First-principles data

Crystal  Case  Functional  Remark  O-O bond length [Å]  Highest harmonic wavenumber of the defect's atoms, with the host held [cm-1]  Mean Bader charge of that O [e]
interstitial O in amorphous InGaZnO4 (cooled at 3 K/ps)  charge 0, as a peroxide ion, with O bonded to Ga at 2.04 Å, Zn at 2.13 Å, In at 2.27 Å, and O bonded to In at 2.16 Å, In at 2.20 Å  DFT-r2SCAN  a learned potential made the glass  1.453  937  -0.71